First-principles data

Calculations on an N atom (bonded to 3 F, and to Ru of the surface) of intact adsorbed NF3 on bare RuAl(110) (coverage 1.00 per nm²) with r2SCAN ΔSCF on r2SCAN+rVV10 geometries (remark: its lab check passed, but had no case like this; at best metastable, as a reacted form is lower) yield a binding energy of the N 1s photoemission line (zero at the Fermi level, calibrated using one measured line) of 404.08 eV.
With DFT-r2SCAN, we obtain for the intrinsic SF on (111) in SiC (space group F-43m) (biaxially compressed by 2% in the plane) an expansion normal to the fault plane of 0.016 Å and a potential energy offset for electrons across the fault, cation-face side minus anion-face side of 0.213 eV.
With harmonic transition-state theory on r2SCAN+rVV10//rev-vdW-DF2, we obtain for the reaction MoO(acac)2(OH)* + H* → MoO(acac)2* + H2O* on Mo(110) (acac: acetylacetonate) (remark: the same calculation in rev-vdW-DF2 missed its lab check on barriers; only an estimate, as no saddle converged) a log10 of the forward rate coefficient in s⁻¹ per surface site at 200 °C, for unit coverages of the reactants of -2.2, a log10 of the forward rate coefficient in s⁻¹ per surface site at 300 °C, for unit coverages of the reactants of 0.6, a log10 of the forward rate coefficient in s⁻¹ per surface site at 400 °C, for unit coverages of the reactants of 2.6 and a log10 of the reverse rate constant in s⁻¹ at 300 °C, per site at unit coverages of 8.6.
With transition-state theory on HSE06-D3(BJ)//r2SCAN+rVV10, we obtain for the reaction O-H* + HfCp2Me2 → O-Hf(C5H5)2Me* + CH4 (HfCp2Me2 = bis(cyclopentadienyl)dimethylhafnium) at a full inhibitor layer of aniline (bound by aniline + OH* → C6H6N* + H2O; 4.2 per nm²), less one molecule per cell, on a-HfO$_{2}$ (6.7 OH/nm²) (surface cell area 1.19 nm², p = 10 Pa) (remark: not checked against measurements; a surface atom is drawn up, over an unknown barrier; one patch of a glass that a learned potential made; with estimated vibrations) a log10(r$_{net}$ / s⁻¹) per site at 150 °C, competing reactions neglected of -18.8, a log10(r$_{net}$ / s⁻¹) per site at 250 °C, competing reactions neglected of -15.7 and a log10(r$_{net}$ / s⁻¹) per site at 350 °C, competing reactions neglected of -13.6.
Calculations on the In–Ir pair (neutral atoms, isolated) (unrestricted formalism, lowest electronic state obtained) with scalar-relativistic r2SCAN (remark: spin-contaminated, so the true ground state's may differ) yield a twice the total spin projection (2S_z) at 0.45 Å of 0.00 and a twice the total spin projection (2S_z) at 0.5 Å of 2.
Calculations on a slab model of the monoclinic Hf$_{0.5}$Zr$_{0.5}$O$_{2}$ (100) surface (P21/c, free-standing, 6 cation layers) (Hf/Zr alternating plane by plane, after adsorption of 1 H$_{2}$O per side per 27 Å² cell) with HSE06 on r2SCAN+rVV10 geometries (remark: not checked against measurements; sensitive to the arrangement of H; the k-mesh can miss a band edge) yield a mean electron affinity χ of the two faces, referenced to the bulk conduction band minimum of 2.33 eV.
With r2SCAN with half a core hole, we obtain for an O atom (neighbours Ga at 1.87 Å (which has 4 O), Zn at 2.08 Å (4 O), Zn at 2.13 Å (4 O), In at 2.19 Å (6 O)) in low-density amorphous InGaZnO$_{4}$ (5.24 g/cm³) (quenched sample no. 2, free of defects, convolved with a 1 eV broadening function, energies calibrated on the observed peak of ZnO) (remark: not checked against measurements; a learned potential made the glass) an O K-edge absorption intensity at the top of peak 1 of 3 (as a cross section) of 1.10 Mb, an O K-edge XAS intensity at the top of peak 2 of 3 (as a cross section) of 1.09 Mb and a maximum cross-section of the 3rd of 3 peaks in the O K-edge absorption spectrum of 1.01 Mb.
With r2SCAN+rVV10, we obtain for 2H-phase MoS$_{2}$ (P63/mmc) with 2% Nb-for-Mo substitution (dopant concentration 3.7×10²⁰ cm⁻³) (bulk layered crystal, periodic array of neutral dopants, at the undoped r2SCAN+rVV10 lattice, site symmetry -6m2) (remark: not checked against measurements) a mean bond distance between the niobium atom and its first neighbours of 2.445 Å, a displacement of the Nb atom from its ideal lattice site of 0.00 Å and a mean undoped-host bond length at the substitution site of 2.405 Å.
Calculations on wurtzite GaN:Ge with 6.25% cation-site substitution and 2.08% of cation sites vacant for charge compensation (fully relaxed Ga$_{44}$Ge$_{3}$N$_{48}$ supercell, one special quasi-random structure) with DFT-HSE06 (remark: not checked against measurements) yield an ε$_{11}$^S (static, ⊥ c) of 9.43 and a static dielectric constant parallel to c at constant strain, ε$_{∥}$^S of 10.39.
Calculations on the etch step *NH + HF(g) → F (on 1 Ga) + *NH-H (HF splitting its H-F bond; once the site has reacted with 1 HF) on clean GaN(10-10) surface (cell area 0.99 nm²) with RPBE//r2SCAN+rVV10 (remark: not checked against measurements; a higher saddle may lie on the way) yield a reaction barrier measured from the adsorbed initial state of 0.92 eV, a TS energy relative to isolated reactants of 0.26 eV and a reverse barrier of 1.21 eV.
With LAK on r2SCAN geometries, we obtain for an In atom (bonded to 5 O; 3.48 Å from the defect) at an O vacancy (charge 0; the missing O was bonded to 2 In and 2 Ga; nearest metals In at 2.1 Å, In at 2.1 Å, Ga at 2.1 Å, Ga at 2.4 Å and In at 3.5 Å) in non-crystalline In–Ga–Zn oxide with [In]:[Ga]:[Zn] = 3:2:1 (remark: such values missed their lab check, which had only other elements; a learned potential made the glass) an indium-115 quadrupolar coupling C_Q of -95 MHz.
Calculations on the reaction Ru(EtCp)(dmpd)(g) + 6 HCHO(g) → Ru(s) + 7 C2H2(g) + 6 CO(g) + 9 H2(g) (dmpd: 2,4-dimethylpentadienyl) with optB88-vdW//rev-vdW-DF2 (remark: this method missed its lab check, putting depositions too far uphill) yield an electronic energy change of the reaction, ΔE of 19.13 eV, a reaction free energy at 200 °C with each gas at 1 bar of 6.53 eV, a reaction free energy at 300 °C with each gas at 1 bar of 4.39 eV and a reaction free energy at 400 °C with each gas at 1 bar of 2.21 eV.
Calculations on the elementary step Cu(CF$_{3}$C(O)CC(CF$_{3}$)O)(ads) → Cu(ads) + CF$_{3}$C(O)CC(CF$_{3}$)O(ads) on the Cu(111) surface with r2SCAN+rVV10//rev-vdW-DF2 (remark: the same calculation in rev-vdW-DF2 missed its lab check; the top lies below the separated reactants or products) yield an E$_{a}$ from the adsorbed reactant of 0.24 eV.
With ωB97M-V//ωB97X-D3(BJ), we obtain for the gas-phase dissociative electron attachment e⁻ + SiBr(OMe)3 → Si(OMe)3⁻ + Br (remark: not checked against measurements) a 0 K thermochemical threshold energy of 2.91 eV.
In experiments on Co (Fm-3m), a = 3.545 Å (α (fcc), above 422 °C). Calculations on Co (space group Fm-3m) (FM) with RPBE yield an a of 3.554 Å.
With RPBE on r2SCAN geometries, we obtain for dissolved Ru in MoP (space group P-6m2) (rich limits set by the pure elements or spontaneous vacancies, ignoring other compounds) (remark: the same calculation in r2SCAN missed its lab check; this route is in doubt) an activation energy for Mo-vacancy-mediated diffusion at equilibrium under Mo-rich conditions, referenced to the most stable site of 5.65 eV, an equilibrium E$_{a}$ for P-vacancy-assisted diffusion from the ground-state site, Mo-rich of 4.65 eV, an equilibrium E$_{a}$ for Mo-vacancy-assisted diffusion from the ground-state site, P-rich of 4.40 eV and an activation energy for P-vacancy-mediated diffusion at equilibrium under P-rich conditions, referenced to the most stable site of 8.42 eV.